When CoSb2-type IrN2 is calculated with r²SCAN + spin-orbit coupling (remark: The undoped crystal's own electrons and holes change the coefficient by 10 μV/K or more up to 10¹⁹ per cm³ at 600 K and up to 10²⁰ at 900 K, and the second set's often at heavier doping and lower temperature too. Those values hang on the gap, and on giving electrons and holes the same relaxation time. r2SCAN usually makes a gap too narrow. HSE06 gives these bands a gap of 1.10 eV), the intrinsic conductivity per relaxation time σ/τ at room temperature along the least conductive axis is 0.00036 ×10¹⁸ per Ω m s, the intrinsic conductivity per relaxation time σ/τ at 600 K along the least conductive axis is 0.13 ×10¹⁸ per Ω m s and the intrinsic conductivity per relaxation time σ/τ at 900 K along the least conductive axis is 1.1 ×10¹⁸ per Ω m s. We ran r²SCAN + spin-orbit coupling on CrW3O12 (#1) and found that its σ/τ at zero doping and T = 900 K is 7.6e-05 ×10¹⁸ per Ω m s.